1. perovskite BaTiO3 with 2 La for Ba and 2 Sc for Ti in 8 formula units, one quasi-random cell, stress-free: LDA (remark: not checked against measurements) total energy relative to the perovskite end members (0.75 BaTiO3 + 0.25 LaScO3) 21.6 meV per formula unit